DFT results

According to r2SCAN+rVV10, a free-standing (111) film of 6 cation layers cut from monoclinic (P21/c) ZrO2 (bare, doped with 1 Al for Zr and 1 interstitial H per 49 Å² cell, dopants in the second cation layer) (remark: not checked against measurements) has a mean CN_eff(Al) of 5.9, an average length of the bonds formed by aluminum of 1.931 Å, a ⟨q_Bader⟩ of Al of 2.52 e, a nearest Al–H separation of 2.23 Å and an average bond vector change in regions remote from the dopants of 0.03 Å.
According to r2SCAN+rVV10, a slab model of the orthorhombic Pca21 HfO₂ (111) surface (free-standing, 6 cation layers) (polar axis [001], 1×2 slab with 2 OH⁻ added to the positively poled face and 2 H⁺ to the negatively poled face, 2 Hf replaced by Al and 1 O removed per 90 Å² cell, Al in the outermost cation layer of the positively poled face) (remark: not checked against measurements; includes a lasting rearrangement of the host) has a mean CN_eff(Al) of 4.8, an average length of the bonds formed by aluminum of 1.863 Å, a ⟨q_Bader⟩ of Al of 2.50 e, a shortest interatomic distance d(Al–Al) of 3.41 Å, a shortest Al–V_O distance of 2.39 Å and an average bond vector change in regions remote from the dopants of 0.01 Å.